Simulation summary

ZrNbCuSi2As2 (P4/nmm), spin-orbit: if heavy by phonons alone in r2SCAN, at 300 K → resistivity due to phonon scattering at 300 K, calculated with the r2SCAN functional and any correction for spin-orbit interaction 51.61 micro-ohm cm, electron mean free path λ at 300 K (r2SCAN, with any SOC correction) 6.2 nm
Ru$_3$ZrSc$_2$ (P$\bar{3}$m1, #164) by Meep, on r2SCAN → 365 nm extinction ratio as a wire-grid polarizer 51.6 dB, pass-axis transmittance of the wire grid at 365 nm 60 %
RuTiYO$_6$ (P2/c, #13) by HSE → ion-clamped dielectric constant 5.33, lowest zone-center optical phonon frequency 85 cm^-1, highest zone-centre vibrational frequency including the LO shift 782 cm^-1, static birefringence Δn(0) 2.37, lowest polar transverse optical phonon frequency ω$_{TO}$ 89 cm^-1
Ga$_2$Pd$_2$O$_7$ (C2/m, #12) by r²SCAN → modulus of rigidity 38 GPa, elastic modulus 97 GPa
SnO2 (C2/m) by HSE → calculated energy band gap 2.96 eV; vs lab value: SnO2 (P42/mnm): band gap 3.5 eV (approximate)
NOPF$_6$ (R3, #146) by the Bethe-Salpeter equation for an X-ray absorption spectrum (on r2SCAN's bands) → Bethe–Salpeter O 1s photoabsorption cross section at the lowest-energy peak 10.56 Mb
ZnMg$_2$N$_2$ (Ibca, #73) by r²SCAN → V/N 11.9 Å3/atom
K2CuZnSb2 (P-6m2), (11-24) surface by r2SCAN+rVV10 → surface energy per unit area 0.54 J m-2